Task: estimate the r²SCAN+rVV10 result for monoclinic KLa3SnTe3 in P21/m, monoclinic.
Answer: calculated direct gap Eg^dir 0.14 eV

Q: What does HSE06 give for CdBe2S3 in Cmc21?
A: The calculated direct gap Eg^dir is 4.21 eV and the calculated energy gap including spin-orbit interaction is 4.18 eV.